DFT results

Compound, Symmetry, System, Functional, Remark, Calculated band gap Eg [eV]
TaNbO5, "P1, no. 1", "P1 chemical order, 67% hetero-pairs", HSE06, "doubtful: the cells may differ in a second way, such as a distortion that only some of them made, so their differences needn't come from the stated change", 3.76
NaGe2, "P-3m1, no. 164", -, TPSS, -, 0.00
B2NSb, "Amm2, no. 38", cell parameters taken from B2NAs, LDA, -, 0.00
In2GaAlO6, "R3, no. 146", uniaxial strain ε = +2% along [0001], revPBE, -, 2.27